Simulation summary

Crystal  Space group  Case  Theory  Remark  Isotropic ²⁷Al hyperfine coupling a [MHz]  Axial ²⁷Al hyperfine coupling b (A∥ = a + 2b) [MHz]
θ-Al$_2$O$_3$  C2/m  Al-site Mg (Mg$_{Al}$), charge +1, spin 1, on the Al site with 6 O at a mean 1.93 Å, about Cs symmetry, nucleus: Al with 4 O at 1.73 to 1.83 Å, 1.83 Å from the atom with the most spin, mean of 2 alike  PBEsol on HSE06 geometries  the isotropic part lacks core polarization  -7.67  0.30
wurtzite AlN  P6$_3$mc  N-site O paired with Al-site Sc (O$_{N}$–Sc$_{Al}$), charge 0, spin 1/2, about C1 symmetry, nucleus: Al with 4 N at 1.87 to 1.91 Å, 3.0 Å from the atom with the most spin  HSE06  the isotropic part lacks core polarization  -6.92  3.73